- Na2SnSe3 (Cmc21): r2SCAN+rVV10 density 3.65 g/cm³, cohesion energy 3.20 eV per atom [measured: Na2SnSe3 (monoclinic): density = 3.92 g/cm³ (experimental density)]
- LaPdSnH2 (P63/mmc): r2SCAN+rVV10 density 7.71 g/cm³, ΔE vs. competing phases 5 meV/atom, cohesion energy 4.10 eV per atom, electronic density of states at the Fermi level N(E_F) 0.27 per eV per atom
- TiMoSi (P-62m): r²SCAN density 6.34 g/cm³, ΔE vs. competing phases 56 meV/atom, cohesion energy 5.58 eV per atom, electronic density of states at the Fermi level N(E_F) 0.90 per eV per atom
- Sr2CoO4 (I4/mmm): r²SCAN density 5.54 g/cm³, ΔE vs. competing phases 10 meV/atom, cohesion energy 5.11 eV per atom, electronic density of states at the Fermi level N(E_F) 0.29 per eV per atom
- zirconium diiodide (ZrI2) (R3m): r2SCAN+rVV10 density 6.18 g/cm³, ΔE vs. competing phases 24 meV/atom, cohesion energy 3.99 eV per atom
- BaCaNb2O6 (Imm2): r²SCAN density 5.78 g/cm³, ΔE vs. competing phases 84 meV/atom, cohesion energy 6.44 eV per atom, electronic density of states at the Fermi level N(E_F) 0.27 per eV per atom
- Cs2AgGeCl5 (Ima2): r²SCAN density 3.40 g/cm³, ΔE vs. competing phases 38 meV/atom, cohesion energy 3.10 eV per atom
- Ca2Pd2Ge (Fdd2): r²SCAN density 5.67 g/cm³, cohesion energy 4.07 eV per atom, electronic density of states at the Fermi level N(E_F) 0.228 per eV per atom
- Li4Pd2SiAs (P-4m2): r²SCAN density 5.33 g/cm³, ΔE vs. competing phases 134 meV/atom, cohesion energy 3.37 eV per atom, electronic density of states at the Fermi level N(E_F) 0.32 per eV per atom
- Lu2Cd3Sn3 (R-3m): LDA density 9.93 g/cm³, electronic density of states at the Fermi level N(E_F) 0.43 per eV per atom
- KLiCd2As2 (P-3m1): r²SCAN density 4.81 g/cm³, cohesion energy 2.23 eV per atom
- PdSiTe (Pca21): r2SCAN+rVV10 density 7.26 g/cm³, ΔE vs. competing phases 90 meV/atom, cohesion energy 4.22 eV per atom, electronic density of states at the Fermi level N(E_F) 0.08 per eV per atom
- trigonal iron thiogallate: r²SCAN density 3.73 g/cm³, ΔE vs. competing phases 22 meV/atom, cohesion energy 3.89 eV per atom
- Fe2IrGe (F-43m): r²SCAN density 12.09 g/cm³, ΔE vs. competing phases 63 meV/atom, cohesion energy 5.23 eV per atom, electronic density of states at the Fermi level N(E_F) 0.54 per eV per atom
- AuCu3-type LuPd3: r²SCAN density 12.36 g/cm³, cohesion energy 5.08 eV per atom, electronic density of states at the Fermi level N(E_F) 0.50 per eV per atom
- WOsB4 (P-6m2): r²SCAN density 12.50 g/cm³, ΔE vs. competing phases 61 meV/atom, cohesion energy 7.11 eV per atom, electronic density of states at the Fermi level N(E_F) 0.29 per eV per atom
- LiTlHPO3 (P31c): r2SCAN+rVV10 density 4.75 g/cm³, cohesion energy 4.39 eV per atom [measured: LiTlHPO3 (monoclinic, C2): density = 4.91 g/cm³ (single crystal)]
- SrRhSi3 (I4mm): r²SCAN density 5.04 g/cm³, ΔE vs. competing phases -1 meV/atom, cohesion energy 4.87 eV per atom, electronic density of states at the Fermi level N(E_F) 0.34 per eV per atom
- TeI2 (C2/m): r2SCAN+rVV10 density 5.38 g/cm³, ΔE vs. competing phases 75 meV/atom, cohesion energy 1.84 eV per atom
- SrLa4Ti4O15 (P3c1): r²SCAN density 5.98 g/cm³, ΔE vs. competing phases 8 meV/atom, cohesion energy 6.89 eV per atom
- zirconium tin carbide MAX phase (P63/mmc): r²SCAN density 7.19 g/cm³, ΔE vs. competing phases -17 meV/atom, cohesion energy 6.44 eV per atom, electronic density of states at the Fermi level N(E_F) 0.39 per eV per atom [measured: density = 7.16 g/cm³]
- potassium iodate (KIO3) (R-3): r²SCAN density 3.72 g/cm³, cohesion energy 3.08 eV per atom [measured: KIO3 (monoclinic): density = 3.89 g/cm³ (298 K)]
- Li2LuNi (Cmcm): r²SCAN density 5.12 g/cm³, cohesion energy 3.20 eV per atom, electronic density of states at the Fermi level N(E_F) 0.553 per eV per atom
- K3AlAs2O6 (P-3m1): r²SCAN density 3.63 g/cm³, ΔE vs. competing phases 94 meV/atom, cohesion energy 4.38 eV per atom
- ScWTcOs (P4/nmm): r²SCAN density 13.79 g/cm³, ΔE vs. competing phases 20 meV/atom, cohesion energy 6.90 eV per atom, electronic density of states at the Fermi level N(E_F) 0.18 per eV per atom
- NdPt3B2 (P6/mmm): r²SCAN density 14.41 g/cm³, ΔE vs. competing phases 230 meV/atom, electronic density of states at the Fermi level N(E_F) 0.52 per eV per atom
- LaTh3C3N (Pm-3m): GGA-PBE density 9.73 g/cm³, ΔE vs. competing phases 104 meV/atom, cohesion energy 6.96 eV per atom, electronic density of states at the Fermi level N(E_F) 0.33 per eV per atom
- YAl4B (P6/mmm): GGA-PBE density 3.47 g/cm³, ΔE vs. competing phases 196 meV/atom, cohesion energy 4.18 eV per atom, electronic density of states at the Fermi level N(E_F) 0.38 per eV per atom
- Sr2Ca2InSb (P21/m): r2SCAN+rVV10 density 3.91 g/cm³, ΔE vs. competing phases 2 meV/atom, cohesion energy 3.08 eV per atom
- ordered Hf1.5Ti0.5NCl2 (Pm): r2SCAN+rVV10 density 7.44 g/cm³, ΔE vs. competing phases 49 meV/atom, cohesion energy 5.89 eV per atom, electronic density of states at the Fermi level N(E_F) 0.25 per eV per atom
- CaPdGe3 (I4mm): r²SCAN density 6.11 g/cm³, ΔE vs. competing phases 44 meV/atom, cohesion energy 4.06 eV per atom, electronic density of states at the Fermi level N(E_F) 0.33 per eV per atom
- sodium alanate (NaAlH4) (I-4): r²SCAN density 1.01 g/cm³, cohesion energy 2.49 eV per atom [measured: NaAlH4 (I41/a): density = 1.27 g/cm³ (powder, over 98% pure)]